Simulation summary

At the r2SCAN level, Li segregant at the Σ3 (111)[1-10] STGB in bcc Mo (Mo-site substitution at the site of greatest compression, GB area per solute 0.69 nm²) (remark: this method missed its lab check) shows an energy of the segregated solute minus that of the solute on a substitutional site in bulk Mo of -0.47 eV.
According to r2SCAN, V at the Mo(110)/TiN(111) coincidence interface with Ti-terminated TiN (solute coverage 1 atom per 0.98 nm², 14:13 coincidence cell, 0.8° rotation, TiN strained 0.2% and -2.7%) (remark: not checked against measurements; an idealized interface, with no sites tried inside the TiN) has a solute binding energy at the most stable site relative to a substitutional site in bulk Mo, negative if bound of 0.07 eV.